formula  space group  case  method  remark  result
monoclinic ZrO2  P21/c  C on O's site next to Sr on Zr's site, charge 0, on the O site with 3 Zr at 2.05 to 2.16 Å, atom: C with 2 O at 1.46 to 1.57 Å, 3 Zr at 2.18 to 2.45 Å and 1 Sr at 2.76 Å, part of the defect  r2SCAN ΔSCF  such values missed their lab check  initial-state component of the C 1s XPS chemical shift, referenced to the carbon interstitial in the +4 charge state -5.42 eV
Cl lattice diffusion in face-centred cubic Ir  -  -  r2SCAN meta-GGA  this method missed its lab check  migration energy of the Cl–vacancy pair on Ir sites 3.19 eV
bimolecular gas-phase exchange CrO2Cl2 + SiH2I2 → CrO2ClI + SiH2ClI  -  -  ωB97M-V//ωB97X-D3(BJ)  not checked against measurements  enthalpy of the singlet transition state relative to the separated reactants at 298 K 101.3 kJ/mol
surface reaction MoCl5_ads → MoCl4_ads + Cl_ads on Mo(110) with 5.3 × 10¹⁴ cm⁻² of preadsorbed CO  -  simulation cell of 1.12 nm² in the surface plane  harmonic transition-state theory on optB88-vdW//rev-vdW-DF2  the same calculation in rev-vdW-DF2 missed its lab check on clean surfaces' barriers; an adsorbed state may be short-lived; it may split as it lands; may be too fast, as any rise to the separated fragments isn't counted  log10(kf/s⁻¹) at 200 °C 10.4; log10(kf/s⁻¹) at 300 °C 10.8; log10(kf/s⁻¹) at 400 °C 11.0